r²SCAN predicts that Cu₂LiP₂Y in #164 has an electric field gradient Vzz at Li of 0.03 ×10²¹ V/m², an electric field gradient Vzz at Y of 0.17 ×10²¹ V/m², an Y quadrupolar asymmetry parameter ηQ of 0.00, an electric field gradient Vzz at Cu of 3.62 ×10²¹ V/m², a Cu quadrupolar asymmetry parameter ηQ of 0.00 and an absolute value of the nuclear quadrupole coupling constant of copper of 19.2 MHz.

r²SCAN gives Hf3Pt3As4 in I-43d an electric field gradient Vzz at Hf of 10.7 ×10²¹ V/m², a Hf quadrupolar asymmetry parameter ηQ of 0.00, an absolute value of the nuclear quadrupole coupling constant of hafnium of 872 MHz, a highest pure quadrupole resonance frequency of hafnium of 187 MHz, an electric field gradient Vzz at As of -12.2 ×10²¹ V/m² and an As quadrupolar asymmetry parameter ηQ of 0.00.

r²SCAN gives CsC2O2 in C2/m an electric field gradient Vzz at Cs of 2.97 ×10²¹ V/m², a Cs quadrupolar asymmetry parameter ηQ of 0.87, an absolute value of the nuclear quadrupole coupling constant of cesium of 0.247 MHz, a highest pure quadrupole resonance frequency of cesium of 0.049 MHz, an electric field gradient Vzz at C of 3.45 ×10²¹ V/m² and a C quadrupolar asymmetry parameter ηQ of 0.43.

r²SCAN gives C₂In₂NbTa₃ in #156 an electric field gradient Vzz at Nb of 4.33 ×10²¹ V/m², a Nb quadrupolar asymmetry parameter ηQ of 0.00, an absolute value of the nuclear quadrupole coupling constant of niobium of 33.5 MHz and a highest pure quadrupole resonance frequency of niobium of 5.59 MHz.